Relaxed structures from a DFT study of S on C's site at the perfect screw dislocation in SiC (F-43m)

They can include metastable forms and reference structures, such as a clean host or a free molecule. Learned potentials proposed many of the starting structures, and made any amorphous part.

The defect in the dipole's cell (C287SSi288, charge +2), relaxed in r2SCAN:
576
Lattice="16.3671 -15.1168 1.5399 15.8743 15.1168 -1.5401 0 0 12.3218" pbc="T T T"
Si 23.151 7.877 -0.746
C 10.642 7.185 -0.567
C 21.358 7.281 -0.589
Si 10.643 5.298 -0.517
Si 12.424 7.824 -0.462
Si 19.551 10.428 -0.459
C 14.234 4.707 -0.381
C 19.579 4.762 -0.436
Si 16.007 5.358 -0.376
C 15.999 7.244 -0.409
Si 17.777 7.893 -0.438
C 12.42 9.714 -0.434
C 17.77 9.781 -0.397
Si 14.197 10.362 -0.364
Si 14.259 2.821 -0.272
C 14.176 12.25 -0.253
Si 15.943 12.91 -0.222
C 10.922 -0.394 0.048
Si 31.358 0.309 0.016
C 15.885 14.796 -0.028
Si 4.426 0.369 0.068
Si 22.92 0.56 0.126
C 19.766 -2.812 0.314
Si 10.876 -2.281 0.296
C 4.375 2.248 0.298
Si 27.726 2.816 0.328
Si 21.529 -2.17 0.39
C 25.924 2.148 0.421
C 9.127 -2.99 0.524
Si 6.149 2.865 0.504
Si 9.094 -4.816 0.602
C 6.144 4.753 0.584
C 23.402 -5.352 0.671
Si 24.061 5.362 0.7
C 24.065 7.239 0.74
C 7.284 -5.36 0.842
Si 7.938 5.331 0.818
C 7.944 7.224 0.773
Si 25.198 -4.79 0.925
C 22.253 4.814 0.932
Si 9.74 7.812 0.932
C 25.176 -2.837 1
Si 22.231 2.98 1.03
Si 20.459 7.915 0.99
C 20.459 9.802 1.036
Si 5.424 -2.135 1.144
C 8.271 -0.463 1.12
C 9.805 2.142 1.075
C 11.552 4.681 1.067
Si 13.33 5.324 1.134
Si 18.679 5.389 1.113
C 13.322 7.212 1.095
C 18.678 7.273 1.086
Si 15.101 7.859 1.132
Si 11.525 10.335 1.093
C 3.65 -2.798 1.202
Si 26.976 -2.264 1.212
C 20.487 2.257 1.222
Si 11.575 2.792 1.178
C 16.907 4.737 1.174
C 15.091 9.747 1.168
Si 16.867 10.397 1.169
C 15.162 2.193 1.306
Si 16.923 2.852 1.282
C 16.839 12.284 1.283
C 26.891 -0.377 1.487
C 18.732 -0.294 1.541
Si 1.76 0.34 1.548
Si 9.947 0.264 1.462
Si 15.218 0.308 1.51
Si 20.445 0.367 1.474
C 13.47 -0.352 1.556
C 5.319 -0.256 1.576
Si 28.707 0.29 1.56
C 15.415 -12.922 1.748
Si 13.515 -2.236 1.747
Si 17.185 -12.265 1.771
C 17.079 -2.835 1.769
Si 18.836 -2.18 1.787
C 28.613 2.167 1.812
Si 3.479 2.875 1.841
C 17.157 -10.379 1.878
Si 13.586 -9.784 1.916
Si 18.933 -9.735 1.941
Si 15.348 -7.255 1.92
C 15.334 -5.37 1.883
Si 17.107 -4.722 1.883
C 11.754 -2.889 1.852
C 11.799 -10.428 1.981
C 13.568 -7.902 1.955
C 18.926 -7.846 1.967
C 20.705 -5.318 2.018
Si 11.764 -4.771 1.958
Si 8.181 -2.249 2.01
Si 9.985 -7.279 2.122
Si 20.708 -7.213 2.066
C 9.985 -5.405 2.122
C 22.504 -2.791 2.056
Si 6.999 0.443 2.106
C 7.054 2.307 2.097
Si 24.981 2.827 2.121
Si 22.494 -4.706 2.152
C 24.979 4.703 2.164
Si 23.153 7.888 2.336
Si 6.377 -4.691 2.446
C 8.859 4.694 2.43
C 26.111 -5.419 2.474
C 6.386 -2.792 2.54
C 23.169 2.325 2.506
Si 8.86 2.8 2.495
Si 21.35 5.417 2.514
C 10.639 7.2 2.515
C 21.359 7.289 2.499
Si 24.294 -2.259 2.587
Si 23.085 0.472 2.579
C 19.578 4.768 2.647
Si 10.646 5.308 2.563
Si 12.423 7.831 2.617
Si 17.776 7.891 2.643
C 12.415 9.721 2.646
Si 19.549 10.423 2.622
C 27.878 -2.891 2.737
C 14.23 4.702 2.7
Si 16.005 5.355 2.705
C 15.998 7.242 2.671
C 17.769 9.777 2.683
Si 14.194 10.365 2.716
Si 2.732 -2.175 2.807
Si 29.651 -2.24 2.843
C 12.48 2.158 2.781
C 17.824 2.228 2.844
Si 14.251 2.814 2.81
Si 19.58 2.888 2.76
C 14.168 12.254 2.827
Si 15.938 12.911 2.86
C 29.61 -0.352 3.043
C 21.422 -0.255 3.03
Si 12.531 0.277 3.045
Si 17.853 0.342 3.047
C 10.73 -0.377 3.133
C 2.633 -0.292 3.056
C 16.117 -0.322 3.079
Si 26.078 0.281 3.147
Si 31.364 0.31 3.083
Si 4.369 0.36 3.14
C 15.876 14.797 3.057
C 18.079 -12.891 3.29
Si 14.519 -12.293 3.324
C 14.417 -2.866 3.304
Si 16.174 -2.207 3.273
C 14.482 -10.409 3.432
Si 16.261 -9.759 3.428
C 18.015 -5.338 3.449
Si 14.437 -4.751 3.415
C 19.766 -2.8 3.392
Si 10.833 -2.252 3.376
C 4.373 2.25 3.379
Si 27.707 2.805 3.419
C 19.829 -10.358 3.488
C 16.246 -7.873 3.461
Si 12.672 -7.281 3.514
Si 18.025 -7.228 3.491
C 12.665 -5.4 3.484
Si 19.792 -4.697 3.513
Si 21.532 -2.145 3.456
C 24.397 -0.461 3.463
C 25.93 2.149 3.522
Si 10.898 -9.797 3.572
Si 21.609 -9.731 3.629
C 10.89 -7.922 3.616
C 21.608 -7.847 3.638
C 9.045 -2.819 3.6
Si 6.138 2.921 3.595
C 23.406 -5.365 3.748
Si 9.065 -4.739 3.679
C 6.139 4.782 3.671
Si 23.399 -7.256 3.798
Si 24.054 5.353 3.781
C 24.061 7.234 3.817
C 7.279 -5.342 3.924
Si 7.942 5.339 3.899
C 7.945 7.229 3.854
Si 25.216 -4.828 3.989
C 22.258 4.768 4.012
Si 9.739 7.818 4.025
C 25.25 -2.993 4.058
Si 22.247 2.894 4.103
C 11.547 4.671 4.147
Si 20.454 7.915 4.073
C 20.451 9.796 4.12
Si 5.425 -2.157 4.223
C 9.785 2.115 4.177
Si 13.327 5.32 4.214
Si 18.675 5.389 4.196
C 13.32 7.21 4.174
C 18.675 7.272 4.168
Si 15.1 7.858 4.211
C 15.091 9.747 4.247
Si 11.522 10.333 4.182
Si 16.869 10.399 4.249
C 3.65 -2.808 4.28
Si 27.003 -2.284 4.292
C 20.485 2.254 4.298
Si 11.565 2.777 4.265
C 16.905 4.738 4.255
C 15.161 2.193 4.384
Si 16.921 2.853 4.363
C 16.841 12.286 4.361
C 27.05 -0.392 4.544
Si 20.513 0.375 4.531
C 13.467 -0.355 4.605
C 5.26 -0.291 4.633
C 18.766 -0.286 4.612
Si 1.759 0.34 4.64
Si 15.212 0.306 4.574
Si 28.75 0.281 4.63
Si 6.981 0.416 4.622
Si 9.9 0.239 4.72
C 15.417 -12.922 4.827
Si 13.511 -2.24 4.816
Si 17.185 -12.266 4.851
C 11.749 -2.896 4.909
C 17.082 -2.831 4.851
Si 18.842 -2.172 4.866
C 28.624 2.163 4.891
Si 3.478 2.874 4.924
C 17.157 -10.38 4.958
Si 13.583 -9.785 5
Si 18.933 -9.737 5.021
C 13.569 -7.901 5.038
C 18.924 -7.85 5.047
Si 15.348 -7.254 5.002
C 15.336 -5.369 4.966
Si 11.761 -4.776 5.026
Si 17.109 -4.72 4.964
C 11.8 -10.43 5.066
Si 20.705 -7.221 5.143
C 20.699 -5.33 5.095
C 22.487 -2.826 5.108
C 24.385 -0.472 5.145
Si 9.982 -7.284 5.185
C 9.981 -5.408 5.171
Si 22.484 -4.721 5.218
C 7.043 2.239 5.155
Si 24.958 2.811 5.186
C 24.968 4.697 5.246
Si 8.174 -2.3 5.267
Si 23.15 7.877 5.416
Si 6.366 -4.705 5.535
Si 24.292 -2.309 5.472
C 8.85 4.687 5.508
C 26.108 -5.416 5.573
C 6.367 -2.82 5.643
C 8.264 -0.471 5.608
C 23.158 2.252 5.592
Si 8.84 2.792 5.574
Si 10.643 5.298 5.643
Si 21.351 5.408 5.58
C 10.642 7.184 5.592
C 21.357 7.281 5.574
C 19.577 4.763 5.726
Si 12.424 7.825 5.698
Si 17.777 7.894 5.724
C 12.42 9.714 5.726
Si 19.55 10.429 5.703
C 27.878 -2.897 5.836
Si 19.582 2.883 5.833
C 14.234 4.708 5.78
Si 16.006 5.358 5.786
C 15.999 7.245 5.753
C 17.769 9.781 5.765
Si 14.196 10.362 5.797
Si 2.737 -2.169 5.887
Si 29.646 -2.242 5.932
C 12.498 2.162 5.863
C 17.823 2.227 5.923
Si 14.259 2.821 5.89
C 14.174 12.25 5.908
Si 15.942 12.909 5.939
Si 26.031 0.249 6.024
C 29.606 -0.355 6.141
C 2.663 -0.286 6.141
C 21.366 -0.294 6.11
Si 12.614 0.277 6.124
Si 17.855 0.341 6.113
Si 23.077 0.431 6.087
C 15.884 14.795 6.133
C 10.922 -0.394 6.209
C 16.107 -0.32 6.156
Si 31.357 0.308 6.176
Si 4.427 0.368 6.229
C 18.077 -12.891 6.372
Si 14.518 -12.293 6.404
C 14.408 -2.862 6.383
Si 16.17 -2.206 6.351
C 14.484 -10.41 6.512
Si 16.26 -9.76 6.508
C 16.247 -7.875 6.541
C 18.014 -5.342 6.53
Si 14.432 -4.748 6.495
C 19.766 -2.813 6.471
Si 10.876 -2.281 6.457
Si 21.53 -2.163 6.515
C 4.375 2.248 6.459
Si 27.692 2.787 6.485
C 19.829 -10.357 6.57
Si 12.666 -7.279 6.594
Si 18.024 -7.23 6.57
C 12.657 -5.394 6.564
Si 19.79 -4.704 6.59
C 25.904 2.117 6.576
Si 10.889 -9.798 6.65
Si 21.608 -9.724 6.719
C 10.88 -7.912 6.697
C 21.608 -7.84 6.722
C 9.127 -2.99 6.685
Si 6.149 2.865 6.665
C 6.143 4.752 6.744
C 23.402 -5.352 6.827
Si 9.094 -4.816 6.763
Si 23.401 -7.25 6.878
Si 24.06 5.356 6.858
C 7.943 7.223 6.932
C 24.063 7.236 6.901
C 7.283 -5.36 7.004
Si 7.938 5.331 6.977
Si 25.191 -4.768 7.059
C 25.181 -2.84 7.126
C 22.257 4.79 7.085
Si 9.739 7.813 7.087
C 9.805 2.142 7.236
Si 22.248 2.938 7.158
C 11.552 4.682 7.228
C 18.678 7.272 7.248
Si 20.459 7.913 7.151
C 20.459 9.8 7.198
Si 5.423 -2.135 7.306
C 8.27 -0.463 7.282
Si 11.574 2.792 7.339
C 16.906 4.738 7.336
Si 13.33 5.324 7.295
Si 18.679 5.388 7.275
C 13.321 7.213 7.256
Si 15.1 7.859 7.293
C 15.09 9.747 7.329
Si 11.522 10.334 7.251
Si 16.866 10.397 7.331
C 3.65 -2.798 7.363
Si 26.97 -2.26 7.364
C 20.491 2.251 7.375
Si 16.923 2.852 7.444
C 16.838 12.284 7.444
C 15.162 2.194 7.468
C 26.884 -0.377 7.596
Si 9.947 0.264 7.623
Si 20.467 0.362 7.602
C 13.47 -0.352 7.718
C 5.319 -0.256 7.738
C 18.744 -0.295 7.696
Si 1.759 0.339 7.709
Si 15.218 0.308 7.672
Si 28.686 0.283 7.691
C 15.414 -12.923 7.909
Si 17.183 -12.266 7.932
C 17.08 -2.835 7.929
Si 13.515 -2.237 7.909
Si 18.839 -2.179 7.942
C 17.156 -10.38 8.039
C 15.334 -5.371 8.044
Si 17.107 -4.723 8.042
C 11.754 -2.889 8.013
C 28.605 2.161 7.969
Si 3.478 2.873 8.001
C 11.792 -10.442 8.142
Si 13.578 -9.791 8.076
Si 18.932 -9.737 8.101
C 13.566 -7.906 8.115
C 18.925 -7.848 8.128
Si 15.346 -7.258 8.08
Si 11.763 -4.772 8.119
Si 20.706 -7.217 8.225
C 20.703 -5.323 8.177
C 22.504 -2.806 8.205
Si 8.181 -2.249 8.171
Si 9.984 -7.282 8.283
C 9.985 -5.407 8.283
Si 22.49 -4.717 8.302
Si 6.999 0.443 8.267
C 7.054 2.307 8.258
Si 24.98 2.817 8.252
C 24.979 4.698 8.324
Si 23.073 0.474 8.546
Si 23.154 7.885 8.496
C 26.108 -5.418 8.621
Si 6.376 -4.692 8.607
C 8.859 4.694 8.59
C 6.385 -2.793 8.701
Si 24.293 -2.317 8.674
C 23.175 2.315 8.657
Si 8.86 2.8 8.656
Si 10.645 5.308 8.724
Si 21.356 5.403 8.666
C 10.637 7.202 8.674
C 21.361 7.281 8.657
C 19.58 4.763 8.806
C 15.998 7.242 8.833
Si 12.422 7.831 8.778
Si 17.776 7.891 8.804
C 12.412 9.722 8.806
C 17.768 9.777 8.844
Si 19.549 10.423 8.782
C 27.873 -2.888 8.898
C 12.48 2.159 8.943
Si 19.587 2.882 8.911
C 14.23 4.702 8.861
Si 16.005 5.355 8.866
Si 14.193 10.366 8.877
Si 2.731 -2.175 8.968
Si 29.648 -2.24 9.002
C 17.828 2.226 9.004
Si 14.251 2.814 8.971
C 14.165 12.256 8.988
Si 15.937 12.911 9.021
C 29.6 -0.352 9.19
C 2.632 -0.293 9.218
C 16.122 -0.322 9.239
C 21.448 -0.26 9.174
Si 12.531 0.277 9.207
Si 17.86 0.341 9.201
Si 26.136 0.297 9.227
Si 31.36 0.309 9.239
C 15.871 14.798 9.217
C 10.73 -0.377 9.294
Si 4.369 0.359 9.301
Si 16.177 -2.208 9.433
C 24.429 -0.48 9.352
C 18.078 -12.892 9.45
Si 14.511 -12.297 9.481
C 14.418 -2.867 9.464
Si 10.833 -2.252 9.537
C 4.373 2.249 9.54
C 14.479 -10.412 9.592
C 19.828 -10.36 9.649
Si 16.258 -9.761 9.588
C 16.245 -7.874 9.621
C 12.665 -5.401 9.644
C 18.014 -5.339 9.61
Si 14.437 -4.751 9.575
C 19.769 -2.803 9.551
Si 21.528 -2.145 9.588
Si 27.709 2.807 9.572
Si 10.896 -9.801 9.727
Si 12.671 -7.282 9.673
Si 18.023 -7.23 9.651
Si 19.789 -4.701 9.67
C 25.927 2.143 9.671
Si 21.608 -9.734 9.789
C 10.889 -7.924 9.777
C 21.605 -7.85 9.799
Si 9.064 -4.741 9.84
C 9.045 -2.82 9.761
Si 6.138 2.92 9.756
C 6.139 4.781 9.832
C 23.401 -5.372 9.91
Si 24.056 5.35 9.934
Si 23.397 -7.265 9.957
C 7.944 7.228 10.016
C 24.062 7.231 9.978
C 7.279 -5.344 10.085
Si 25.218 -4.855 10.137
Si 7.942 5.336 10.06
C 25.241 -3.004 10.207
Si 22.254 2.886 10.248
C 22.261 4.761 10.171
Si 9.739 7.814 10.188
Si 20.455 7.912 10.231
C 9.785 2.115 10.338
C 11.546 4.672 10.308
C 13.32 7.21 10.335
C 18.676 7.269 10.327
C 20.452 9.793 10.279
Si 11.523 10.329 10.345
C 3.65 -2.809 10.441
Si 5.425 -2.157 10.384
Si 11.565 2.777 10.426
C 16.906 4.736 10.415
Si 13.327 5.32 10.375
Si 18.678 5.386 10.353
Si 15.1 7.858 10.372
C 15.091 9.747 10.407
Si 16.869 10.399 10.409
Si 27.009 -2.293 10.455
C 15.162 2.193 10.545
C 20.493 2.25 10.456
Si 16.924 2.852 10.521
C 16.841 12.287 10.522
C 27.039 -0.381 10.701
Si 15.215 0.306 10.733
Si 20.52 0.375 10.672
C 13.469 -0.355 10.765
C 5.26 -0.291 10.794
C 18.774 -0.288 10.768
Si 1.757 0.34 10.8
Si 28.767 0.282 10.779
Si 6.981 0.416 10.783
Si 9.9 0.239 10.881
C 15.414 -12.923 10.985
Si 17.183 -12.267 11.01
C 17.085 -2.831 11.012
Si 13.511 -2.24 10.976
Si 18.845 -2.172 11.025
C 28.625 2.164 11.049
C 17.155 -10.382 11.119
C 15.336 -5.369 11.126
Si 17.109 -4.72 11.125
C 11.749 -2.896 11.07
Si 3.478 2.874 11.085
C 11.8 -10.431 11.226
Si 13.583 -9.785 11.158
Si 18.931 -9.74 11.181
C 13.569 -7.902 11.198
C 18.921 -7.854 11.208
Si 15.348 -7.255 11.162
Si 11.761 -4.776 11.187
S 24.328 -0.436 11.211
Si 9.982 -7.284 11.344
Si 20.7 -7.23 11.305
C 9.982 -5.408 11.331
C 20.688 -5.34 11.257
C 22.468 -2.849 11.288
C 7.043 2.239 11.316
Si 24.966 2.819 11.343
Si 22.466 -4.755 11.382
Si 8.174 -2.301 11.428
C 24.97 4.697 11.406
C 26.105 -5.414 11.738
Si 6.366 -4.706 11.695
Si 24.271 -2.557 11.679
Si 8.84 2.792 11.735
C 8.85 4.687 11.67
Si 21.351 5.41 11.736
C 6.367 -2.821 11.803
C 8.264 -0.472 11.769
C 23.151 2.283 11.782
C 27.874 -2.895 12
Si 2.737 -2.169 12.047
C 12.498 2.162 12.023
Si 19.584 2.882 11.991
Si 29.648 -2.242 12.095
C 17.825 2.225 12.083
C 29.599 -0.353 12.305
C 2.663 -0.286 12.302
C 16.109 -0.321 12.315
C 21.33 -0.293 12.293
Si 12.614 0.277 12.284
Si 17.858 0.341 12.271
Si 26.246 0.361 12.272
C 18.076 -12.891 12.532
C 14.409 -2.862 12.544
Si 16.171 -2.206 12.512
Si 14.524 -12.291 12.563
C 14.484 -10.408 12.673
C 19.829 -10.357 12.731
Si 16.262 -9.759 12.668
C 16.247 -7.874 12.702
Si 18.024 -7.231 12.732
C 12.657 -5.394 12.725
C 18.013 -5.342 12.692
Si 14.433 -4.748 12.656
Si 10.892 -9.793 12.807
Si 12.667 -7.277 12.754
Si 19.787 -4.705 12.756
Si 21.608 -9.726 12.881
C 10.881 -7.91 12.857
C 21.608 -7.841 12.884
Si 23.402 -7.255 13.043
